First-principles data

We ran SevenNet-l3i5 (machine-learned potential) on rhombohedral In$_2$Al$_3$P$_4$Sb in R3m, No. 160 and found that its mean atomic volume is 24.8 A^3/atom. We ran hybrid DFT (HSE06) on TiIrCu in Cmcm and found that its mean atomic volume is 14.0 A^3/atom. When RhNiCd2 in P4/mmm is calculated with DFT (r2SCAN), the mean atomic volume is 15.5 A^3/atom. When In2GaBSb4 in Pmm2 is calculated with DFT (PBEsol), the mean atomic volume is 28.4 A^3/atom.